| formula | space group | system | theory | remark | result |
|---|---|---|---|---|---|
| Zn<sub>2</sub>MgSe<sub>2</sub>Te | Cm | - | GGA-PBEsol | - | E<sub>form</sub> -0.73 eV atom⁻¹ |
| 16H polytype of CdI2 | P63mc | sheet, 1 layer | HLE16 | - | conduction band minimum below the vacuum level 4.74 eV |
| SnGeSSe<sub>3</sub> | P3m1 | bismuth atom occupying a germanium lattice site (next to 6 Se), 1-in-6 replacement | HSE06+D3(BJ) | - | computed E<sub>LUMO</sub> − E<sub>HOMO</sub> 0.000 eV |
| Ru<sub>5</sub>Cr | Cm | neutral chromium antisite on the ruthenium site (site 1 of 5), in the chromium-rich limit, using a cell of 36 atoms | HSE | doubtful: it includes the strain energy of another functional's geometry | formation enthalpy 1.83 eV |
| Hg<sub>2</sub>MgSSe<sub>2</sub> | Cmc2<sub>1</sub> | bismuth atom occupying a mercury lattice site, 1-in-12 replacement | GGA-PBEsol | doubtful: it relaxed to a cell whose proportions differ from the given one's by over 8% | substitutional energy 0.83 eV |
| Cs<sub>8</sub>S<sub>2</sub>TeSe | C2/m | - | LDA | doubtful: it includes the strain energy of another functional's geometry | E<sub>form</sub> -1.11 eV atom⁻¹ |
| ZrHfH<sub>4</sub>S<sub>4</sub> | C2/m | - | BEEF-vdW | - | directionally averaged hole effective mass (harmonic mean) 0.418 m0; Voigt–Reuss–Hill shear modulus 10.81 GPa; modulus of elasticity (Hill average) 26.91 GPa; maximum zone-centre phonon frequency ω<sub>max</sub> of the modelled cell 4413 cm^-1; isotropic Poisson ratio (VRH) 0.245 |
| In<sub>4</sub>Mg<sub>9</sub> | I4/m | gold atom occupying a magnesium lattice site (site 3 of 3), 1-in-27 replacement | r²SCAN+SOC | - | near-Fermi-level density of states (DOS, window half-width ≈ 0.4 eV) 0.357 states/eV per atom |
| Sc2AuGa3 | P3m1 | (11-20) surface, 10.8 Å film | r²SCAN-L | doubtful: it includes the strain energy of another functional's geometry | surface energy σ 1.30 J m-2 |
| (11-20) Nb<sub>3</sub>ZrN<sub>4</sub> surface | P-6m2 | 6.0-Å-thick slab | GGA-PBEsol | - | near-Fermi-level density of states (DOS, window half-width ≈ 0.2 eV) 0.675 states/eV per atom |
| (001) Pd<sub>2</sub>Co surface | Immm | 8.1-Å-thick slab | PBEsol+SOC | - | near-Fermi-level density of states (DOS, window half-width ≈ 0.2 eV) 1.194 states/eV per atom; highest spin magnetic moment among all atomic sites 2.057 μ_B; max. abs. orbital moment on a single atom 0.090 μ_B |
| Zn<sub>2</sub>PdY<sub>3</sub> | P4/mmm | - | SG4 | doubtful: it includes the strain energy of another functional's geometry | E<sub>form</sub> -0.52 eV atom⁻¹ |
| SrHgO2 | - | (11-20) film, about 12 Å thick, with Zn for the outermost Hg | optB88-vdW | - | conduction band minimum below the vacuum level 1.97 eV |
| AlNiPdHf | P6<sub>3</sub>mc | - | GGA-PBEsol | without LO-TO splitting | top zone-centre optical mode 342 cm^-1 |
| Ga<sub>5</sub>In<sub>3</sub>TeSe<sub>7</sub> | P3m1 | neutral vacant gallium site (site 1 of 5), 48-atom cell, μ<sub>i</sub> = μ<sub>i</sub>(pure element) | PBEsol+D3(BJ) | doubtful: it includes the strain energy of another functional's geometry | formation enthalpy 3.16 eV |
| Tl<sub>2</sub>SrAsP | P1 | - | GGA-PBEsol | - | enthalpy of mixing ΔH<sub>mix</sub> from the R-3m end members SrTl<sub>2</sub>As<sub>2</sub> and SrTl<sub>2</sub>P<sub>2</sub> 2.513 meV per atom |